Computed values

Calculations on Fm-3m Ag(111) on a Pnma K2SO4(100) substrate with r²SCAN+rVV10 with HSE06 band edges (remark: this method failed a lab check: a barrier's change between two metals on one substrate) yield an n-SBH of 4.33 eV and a p-SBH of 3.25 eV. With r²SCAN+rVV10 with HSE06 band edges, we obtain for Fd-3m LaMg2(111) on a P63/mmc Na3P(0001) substrate (remark: this method failed a lab check: a barrier's change between two metals on one substrate) an n-SBH of -0.174 eV and a p-SBH of 1.33 eV. With r²SCAN+rVV10 with HSE06 band edges, we obtain for Pm-3m ZrRu(110) on a Cmcm Ta3N5(001) substrate (remark: this method failed a lab check: a barrier's change between two metals on one substrate) an n-SBH of -0.0732 eV and a p-SBH of 2.31 eV. With r²SCAN+rVV10 with HSE06 band edges, we obtain for Fm-3m Rh(100) on a C2/c BiVO4(010) substrate (remark: this method failed a lab check: a barrier's change between two metals on one substrate) an n-SBH of 0.870 eV and a p-SBH of 2.27 eV. Calculations on P6/mmm TaB2(10-12) on an I-43m Ca4Al6O13(100) substrate with r²SCAN+rVV10 with HSE06 band edges (remark: this method failed a lab check: a barrier's change between two metals on one substrate) yield an n-SBH of 2.31 eV and a p-SBH of 3.28 eV. Calculations on P63/mmc Pt2B(10-10) on a Pnma GeS(100) substrate with r²SCAN+rVV10 with HSE06 band edges (remark: this method failed a lab check: a barrier's change between two metals on one substrate) yield an n-SBH of 0.922 eV and a p-SBH of 0.767 eV. With r²SCAN+rVV10 with HSE06 band edges, we obtain for P63/mmc Zr(0001) on a F-43m BN(110) substrate (remark: this method failed a lab check: a barrier's change between two metals on one substrate) an n-SBH of 3.07 eV and a p-SBH of 2.72 eV. Calculations on P4/mmm CoPt(100) on an Ia-3 Y2O3(110) substrate with r²SCAN+rVV10 with HSE06 band edges (remark: this method failed a lab check: a barrier's change between two metals on one substrate) yield an n-SBH of 1.90 eV and a p-SBH of 3.78 eV.